magnesium tin sulfide Mg$_2$SnS$_3$ (Immm) by SevenNet-l3i5 (machine-learned potential) -> volume 20.2 Å³ per atom
ordered Sc$_{0.75}$Al$_{0.25}$N(100) surface (I4/mmm), 8.8 Å thick layer by PBEsol -> surface energy 1.22 J/m²
HfZrTi2W8 (P3m1) by PBE -> density of states within about 0.4 eV of the Fermi level 0.583 states/eV per atom, shear modulus (Hill average) 83.06 GPa, Young's modulus (Hill average) 220.7 GPa, elastic constant C11 346.5 GPa, elastic constant C12 153.0 GPa, elastic constant C13 149.2 GPa
scandium nickel silicide ScNi$_2$Si$_2$ (I4/mmm) by LDA (remark: doubtful: the average over energy may be far from the value at the Fermi level itself, and can even change the other way) -> density of states within about 0.4 eV of the Fermi level 0.644 states/eV per atom
rock-salt titanium nitride(110) surface (Fm$\bar{3}$m), 7.4 Å thick layer by PBE (remark: doubtful: it includes the strain energy of another functional's geometry) -> surface energy 2.72 J/m²
barium calcium ruthenium oxide BaCaRu$_2$O$_6$ (Fm$\bar{3}$m) by RPBE -> theoretical band gap 0.00 eV
Mo-Al compound MoAl$_5$ (P6$_3$22) by r²SCAN -> formation energy -0.27 eV per atom
Pt3Al (Pm-3m), (111) surface, 6.7 Å film by PBE -> work function 5.12 eV
Ge$_2$BiSbTe$_5$(010) surface (Cm), 6.2 Å thick layer by MACE-MPA-0 (machine-learned potential) -> surface energy 0.08 J/m²
CdZnSeTe (P3m1) by Stillinger-Weber (force field) -> volume 28.1 Å³ per atom
InSbTe$_3$ (P$\bar{1}$) by r²SCAN (remark: doubtful) -> density of states within about 0.4 eV of the Fermi level 0.243 states/eV per atom
Hf-Tl-Sn compound Hf$_4$TlSn$_2$ (Cmmm) by SCAN (remark: doubtful: it includes the strain energy of another functional's geometry) -> formation energy -0.06 eV per atom
rhombohedral BiAlO3 (R3c), Ge substituting for Bi, 1 in 8 by LDA -> net spin moment of the cell 1 μB, largest spin moment on one atom 0.464 μB
ordered InAs$_{0.5}$Sb$_{0.5}$ (P$\bar{4}$m2) by PBE -> lattice constant a 4.531 Å, lattice constant c 6.436 Å
Nb$_3$S$_3$Te$_2$Se, ultrathin sheet by r²SCAN -> formation energy -0.92 eV per atom
α-quartz germanium dioxide(0001) surface, 9.6 Å thick layer by PW91 -> ionization potential 8.15 eV
ZrSi$_3$O$_8$ (P3), neutral missing Si atom ($\mathrm{V_{Si}}$) (site 3 of 3), 36-site supercell by PBE -> net spin moment of the cell 2 μB, largest spin moment on one atom 0.627 μB
AgAl3 (Cmmm), Pd substituting for Ag, 1 in 8 by r2SCAN+rVV10 -> density of states within about 0.4 eV of the Fermi level 0.351 states/eV per atom
cobalt palladium germanide Co$_3$PdGe$_4$ (C2/m) by PBE -> formation energy -0.21 eV per atom
ST12 germanium(001) surface, slab thickness 3.6 Å, H-passivated by LDA (remark: doubtful: the cells may differ in a second way, such as a distortion that only some of them made, so their differences needn't come from the stated change) -> electron affinity 2.67 eV
Ga3Al3As5Sb (P3m1), neutral Ga vacancy (site 3 of 3), 36-atom cell by PBE -> mean outward shift of the defect site's first shell of neighbours -0.217 Å, largest shift of a host atom 0.271 Å
lithium cuprate (Immm), neutral missing Cu atom ($\mathrm{V_{Cu}}$), 25-site supercell by PBE (remark: doubtful) -> density of states within about 0.4 eV of the Fermi level 0.278 states/eV per atom
Pd-Au-Sn compound Pd$_2$AuSn$_2$ (P3m1), (11$\bar{2}$0) facet, 8.9 Å thick layer by PBEsol -> theoretical band gap 0.00 eV
yttrium scandium nitride YSc$_4$N$_5$ (C2/m), (100) facet, 18.8 Å thick layer by revPBE -> electron affinity 2.96 eV
sodium molybdenum sulfide NaMo$_3$S$_3$ (P6$_3$/m), (0001) facet, 11.1 Å thick layer by PBE -> theoretical band gap 0.00 eV
ordered Sn$_{0.2}$Si$_{0.8}$C (I$\bar{4}$m2) by MACE-MPA-0 (machine-learned potential) -> volume 11.6 Å³ per atom
YInZn$_2$Si$_2$N$_6$ (P1) by r2SCANh (remark: doubtful: it includes the strain energy of another functional's geometry) -> energy of mixing from YZnSiN3 and InZnSiN3 in the Cc structure 3.196 meV/atom
chalcopyrite copper indium diselenide(110) surface (I$\bar{4}$2d), 10.2 Å thick layer by PBEsol -> mean distance to the nearest neighbour 2.414 Å, distance between the film's outermost nuclei 8.711 Å, shortest distance between two atoms 2.308 Å
ordered Si$_{0.5}$Ge$_{0.5}$ (C2/c), neutral missing Si atom ($\mathrm{V_{Si}}$), 32-site supercell by GFN1-xTB (tight binding) -> theoretical gap between filled and empty levels 0.000 eV
ordered Hf$_{0.5}$Zr$_{0.5}$O$_2$ (P2$_1$) by PBE -> lattice constant a 5.079 Å, lattice constant b 5.108 Å, lattice constant c 5.297 Å, density 8.065 g/cm³, mean distance to the nearest neighbour 2.077 Å, β of the conventional cell 90.06 °
ordered PtS$_{0.4}$Se$_{1.6}$ (C2/m) by optB88-vdW -> volume 21.3 Å³ per atom
niobium tungsten vanadium oxide Nb$_2$WVO$_8$ (P2/m), Se dopant on an O site ($\mathrm{Se_{O}}$) (next to 2 Nb and 1 W), 1 in every 16 substituted by RPBE -> density of states within about 0.4 eV of the Fermi level 0.491 states/eV per atom, spin polarisation near the Fermi level 33.41 %, net spin moment of the cell 4.179 μB, largest spin moment on one atom 1.514 μB